DFT results

Formula; Space group; System; Method; Remark; Result
VTeSe; P3m1; -; PBE+D3(BJ); -; "density of electronic states g(E) within roughly 0.2 eV on either side of the Fermi level 0.591 states/eV per atom; average band velocity magnitude at EF 3.118 10⁵ m/s; spin polarization around the Fermi energy 1.59 %; maximum spin magnetic moment on a single atom 0.759 μ_B"
B2 LuAu; Pm-3m; (110) surface, 10.0 Å film; WC; -; density of electronic states g(E) within roughly 0.2 eV on either side of the Fermi level 0.699 states/eV per atom
TiNiAl₂; I4/mmm, #139; -; r²SCAN; -; "density of electronic states g(E) within roughly 0.2 eV on either side of the Fermi level 0.637 states/eV per atom; average band velocity magnitude at EF 3.211 10⁵ m/s; spin polarization around the Fermi energy 48.15 %; maximum spin magnetic moment on a single atom 1.198 μ_B"
WMoGe₂Si₂; Amm2, #38; (010) surface, 9.3-Å-thick slab; PBE; -; density of electronic states g(E) within roughly 0.2 eV on either side of the Fermi level 0.506 states/eV per atom
CaNi₂Si; P6₃/mmc, #194; (10-10) surface, 10.3-Å-thick slab; PBE; -; density of electronic states g(E) within roughly 0.2 eV on either side of the Fermi level 0.553 states/eV per atom
Ni₂GeSi; Pmm2, #25; -; PBE; -; "density of electronic states g(E) within roughly 0.2 eV on either side of the Fermi level 0.305 states/eV per atom; average band velocity magnitude at EF 5.863 10⁵ m/s"
HfZr₃; P6₃/mmc, #194; -; PW91; -; density of electronic states g(E) within roughly 0.2 eV on either side of the Fermi level 0.930 states/eV per atom
iron diantimonide; Pnnm, #58; (010) surface, 9.8-Å-thick slab; PBE; -; "density of electronic states g(E) within roughly 0.2 eV on either side of the Fermi level 0.776 states/eV per atom; spin polarization around the Fermi energy -33.73 %; maximum spin magnetic moment on a single atom 2.015 μ_B"
Ba₄Sr; -; (100)-oriented film, parent-cubic {210} orientation, thickness of about 11 Å, with replacement of the outermost barium by cesium; MS2; -; density of electronic states g(E) within roughly 0.2 eV on either side of the Fermi level 1.433 states/eV per atom
C11b Cr₂Al; -; (100) surface, 4.4-Å-thick slab; PBEsol; doubtful: the average over energy may be far from the value at the Fermi level itself, and can even change the other way; density of electronic states g(E) within roughly 0.2 eV on either side of the Fermi level 1.445 states/eV per atom
palladium monosilicide; Pmmn, #59; -; vdW-DF; -; "density of electronic states g(E) within roughly 0.2 eV on either side of the Fermi level 0.252 states/eV per atom; average band velocity magnitude at EF 7.462 10⁵ m/s"
Co2C; Pnnm; (001) surface, 5.7 Å film; RPBE; -; density of electronic states g(E) within roughly 0.2 eV on either side of the Fermi level 1.481 states/eV per atom
K₂Ge₂CS; P3m1, #156; -; PBEsol+D3(BJ); -; density of electronic states g(E) within roughly 0.2 eV on either side of the Fermi level 0.707 states/eV per atom
Sn₂Si₃C₂Ge₃; R3m, #160; (11-20) surface, 7.5-Å-thick slab; LDA; -; density of electronic states g(E) within roughly 0.2 eV on either side of the Fermi level 0.281 states/eV per atom
4H-metallic silver; P6₃/mmc, #194; (0001) surface, 4.7-Å-thick slab; RPBE; doubtful; density of electronic states g(E) within roughly 0.2 eV on either side of the Fermi level 0.289 states/eV per atom
C54-titanium disilicide; -; (010) surface, 10.2-Å-thick slab; PBE; -; density of electronic states g(E) within roughly 0.2 eV on either side of the Fermi level 0.567 states/eV per atom